{"compound": "TiNbCo6", "space_group": "P4/mmm", "method": "DFT (LDA)", "DOS within ~0.4 eV of EF [states/eV per atom]": 1.339}
{"compound": "Ta2W2Ge3Si5", "space_group": "#6", "system": "neutral germanium vacancy (next to 2 Ge, 3 Si, 2 Ta and 3 W), 24-atom supercell, elemental reference states", "method": "DFT-r2SCAN", "ΔEf [eV]": 2.18}